DFT results

MnCu2Zn6 [C2/m], (100) facet, 10.5 Å thin film
functional: PBEsol
remark: not the ground state
surface energy per unit area: 1.28 J m-2

Ba2MgH6 [Fm-3m], substitutional Sb on the Mg site (Sb_{Mg}), 1/8 substitution
functional: WC
total spin magnetic moment of the cell: 0.927 μB
maximum local spin moment: 0.206 μB

VPt2Pd6 [Fmmm]
functional: PBEsol+DMFT
largest lasting magnetic moment of any d shell in the paramagnetic regime: 0.339 μB
largest unscreened (instantaneous) d-shell local moment: 1.923 μB

InGaNAs [Pmc21], (110) facet, 13.2 Å thin film
functional: r2SCAN
surface energy per unit area: 0.69 J m-2